{"compound": "bare TiN(100) surface", "system": "N atom (bonded to H, C and N) of intact adsorbed benzotriazole, coverage 0.86 per nm²", "method": "r²SCAN on r²SCAN+rVV10 geometries", "atoms-in-molecules (AIM) charge on N in the ground state [e]": -0.88, "net Bader charge of the core-ionized nitrogen atom, core-hole charge included [e]": -0.99, "change in adsorbate Bader electron population from the ground state to the core-hole state (overestimates electron transfer)": 0.92}
{"compound": "RuAl (ruthenium monoaluminide)", "space_group": "Pm3̄m", "system": "manganese diffusion via vacancies, on Ru's site, paired with a vacancy of Ru", "method": "PBEsol on r²SCAN geometries", "remark": "the same calculation in r2SCAN missed its lab check; an upper bound", "activation energy of diffusion at a fixed vacancy concentration [eV]": 2.31}
{"compound": "*CHCCHCHCHCHO + *O → *CHCCHCCHCHO + *OH on Ru(0001)", "method": "optB88-vdW//rev-vdW-DF2", "remark": "not checked against measurements", "ΔEr (each adsorbed species calculated separately) [eV]": 0.45}
{"compound": "amorphous gallium-zinc oxide (1:2 Ga:Zn)", "system": "O atom (bonded to 1 Ga and 3 Zn; 3.15 Å from the defect) at an O vacancy (charge 0; the missing O was bonded to 2 Ga and 1 Zn; nearest metals Ga at 1.6 Å, Ga at 1.6 Å, Zn at 2.9 Å, Zn at 3.4 Å and Zn at 3.4 Å)", "method": "HSE06 on r²SCAN geometries", "remark": "such values missed their lab check; a learned potential made the glass; includes a lasting rearrangement of the glass", "electric quadrupole coupling constant C_Q of the O-17 nucleus [MHz]": 2.99}
{"compound": "bare Cu(111)", "system": "reaction [Cl]* + Hf(NMe2)4 → NMe2* + [Cl]Hf(NMe2)3 (Hf(NMe2)4 = tetrakis(dimethylamido)hafnium) at a full inhibitor layer of trichloro(propyl)silane (bound by Si(nPr)Cl3 → SiC3H7Cl2* + Cl*; 2.0 per nm²), 1.48 nm² cell, gas at 10 Pa", "method": "transition-state theory on rev-vdW-DF2//r²SCAN+rVV10", "remark": "not checked against measurements; from a constrained structure, not a true saddle; with estimated vibrations", "log10 of the forward rate constant from the adsorbed state (s⁻¹) at 250 °C": -0.8}
{"compound": "low-density a-InGaZnO₄ model with ρ = 5.53 g·cm⁻³", "system": "Zn atom (neighbours O at 1.89 and 1.93 Å; H at 1.68 and 1.75 Å; nearest metal Ga at 3.15 Å; 1.68 Å from the defect) at an O vacancy holding two H (charge +1; as two H on metals; the missing O was bonded to 1 Ga and 2 Zn; nearest metals Zn at 1.8 Å, Ga at 2.2 Å, Zn at 2.5 Å, Zn at 3.3 Å and Ga at 3.7 Å)", "method": "LAK on r²SCAN geometries", "remark": "a learned potential made the glass; the structure isn't a minimum in HSE06; this form is never the stable one in HSE06", "integrated s spin density within the atom's PAW sphere [electrons]": -0.012, "p-projected spin density integrated over the atomic PAW sphere [electrons]": 0.007, "l = 2 spin population in the atom's PAW augmentation sphere [electrons]": 0.057}
{"compound": "process AlHBr(g) + e⁻ → AlBr(g) + H⁺(g) + 2e⁻", "method": "r²SCAN-D4//ωB97X-D3(BJ)", "remark": "not checked against measurements", "thermochemical threshold at 0 K [eV]": 15.36}
{"compound": "a-InGaZnO (In:Ga:Zn = 2:1:3)", "system": "O atom (bonded to 3 In and 1 Zn; to 2 In and 2 Zn without the defect; 3.39 Å from the defect) at an O vacancy (charge +2; the missing O was bonded to 1 In, 1 Ga and 2 Zn; nearest metals Zn at 1.8 Å, In at 2.1 Å, Zn at 2.5 Å, Ga at 2.7 Å and Zn at 3.1 Å)", "method": "HSE06 on r²SCAN geometries", "remark": "such values missed their lab check; a learned potential made the glass; includes a lasting rearrangement of the glass", "electric quadrupole coupling constant C_Q of the O-17 nucleus [MHz]": -2.51}
{"compound": "a-SiO₂ (4.1 OH/nm²)", "system": "reaction O-H* + SiPh(OMe)3 → O-SiPh(OMe)2* + MeOH (SiPh(OMe)3 = trimethoxy(phenyl)silane), 1.45 nm² cell, gas at 10 Pa", "method": "transition-state theory on optB88-vdW//r²SCAN+rVV10", "remark": "r2SCAN+rVV10 missed its lab check on sticking probabilities; one patch of a glass that a learned potential made; the slab has a lower form", "Arrhenius activation energy for reaction from the adsorbed state (250 °C) [eV]": 1.30, "log10 of the forward rate constant from the adsorbed state (s⁻¹) at 250 °C": -1.7, "log kb (base 10, backward reaction, s⁻¹) at 250 °C": -1.4, "log10 of the reaction probability at 250 °C": -5.7}
{"compound": "hydroxylated monoclinic ZrO2(-111), with 4.5 bridging OH per nm²", "system": "reaction [C2H3O2]* + MoCl5 → Cl* + [C2H3O2]MoCl4* at a full inhibitor layer of acetic acid (bound by AcOH + OH* → C2H3O2* + H2O; 4.5 per nm²), 1.33 nm² cell", "method": "r²SCAN+rVV10", "remark": "an unconfirmed saddle; other bonds change too", "Bader partial charge on the reacting Zr atom in the transition-state structure [e]": 2.67, "Bader partial charge on the reacting O atom in the transition-state structure [e]": -1.17, "Bader partial charge on the reacting Mo atom in the transition-state structure [e]": 2.25, "Bader partial charge on the reacting Cl atom in the transition-state structure [e]": -0.64}
{"compound": "bare tungsten(110)", "system": "HfCl4 adsorbed on a full inhibitor layer of N,N-dimethylaniline (bound by PhNMe2 → C8H10N* + ½ H2; 2.0 per nm²), 1.48 nm² cell", "method": "rev-vdW-DF2//r²SCAN+rVV10", "remark": "not checked against measurements", "molecular adsorption energy (negative if bound) [eV]": -0.86}
{"compound": "the Si vacancy on Rh/Si-terminated B20 RhSi(100)", "system": "ideal cut, lowest-energy termination", "method": "PBEsol", "remark": "not checked against measurements", "E_f^eff at 300 °C (relative to stoichiometric bulk) [eV]": 0.87}
{"compound": "monoclinic (P21/c) HfO2 with Ti on 6.25% of the cation sites", "system": "clamped to the polar phase's (001) plane at 0% biaxial strain, in its own lowest orientation, one quasi-random Hf30Ti2O64 cell", "method": "r²SCAN+rVV10", "remark": "not checked against measurements", "average clamped static dielectric constant": 18.6, "out-of-plane static permittivity at fixed strain, long axis along the film normal and twofold axis in plane": 15.3, "tr(ε∞)/3": 4.74, "ε_min^S (static, smallest principal value)": 14.8, "intermediate principal component of the static permittivity tensor (clamped)": 20.1, "highest principal static relative permittivity at constant strain": 20.8}
{"compound": "diamond cubic elemental silicon", "space_group": "Fd3̄m", "system": "interstitial hafnium diffusion, path: the lowest for long-range travel, charge +1", "method": "r2SCAN", "remark": "a change of spin could lower the barrier; this method missed its lab check", "migration volume (positive if pressure raises the barrier) [Å³]": 9.4, "∂Em/∂ε_biax in the (001) plane, tensile strain positive [meV/%]": -72, "minimum strain derivative of the migration barrier over orientations, uniaxial stress along [110] (tensile strain positive) [meV/%]": -77, "maximum strain derivative of the migration barrier over orientations, uniaxial stress along [110] (tensile strain positive) [meV/%]": 9}
{"compound": "zinc-blende GeSi", "system": "cobalt dopant on a germanium site (Co_Ge), ordered model, charge -1", "method": "r2SCAN", "remark": "rough, as its electronic state depends on the k-points; rough, as its distortion may be an artifact of one k-point", "distance between Co and its nearest Si neighbour [Å]": 2.18, "Co–Si stretching force constant for the nearest Si atom [eV/Å²]": 9.8, "2nd to 3rd shortest Co–Si interatomic distance [Å]": 2.20, "Co–Si stretching force constant for the 2nd to 3rd nearest Si atoms [eV/Å²]": 7.9, "distance between Co and its 4th closest Si neighbour [Å]": 2.21, "bond-stretching force constant k between Co and its 4th closest Si atom [eV/Å²]": 9.1}
{"compound": "Rh (metallic rhodium)", "space_group": "Fm3̄m", "system": "randomly located oxygen interstitial defects (O_i), 12.0 per 100 lattice sites, atoms at rest, averaged over directions", "method": "LDA + Kubo-Greenwood on PBEsol geometries", "remark": "not checked against measurements", "residual resistivity ρ0 [μΩ·cm]": 43.9, "ρ_res/c (c = defect concentration) [μΩ cm per % of sites]": 3.7}